Simulation summary

Crystal; Symmetry; Method; Net moment [μB/atom]
LuBi2O4Br; P4/mmm; r2SCAN; 0.00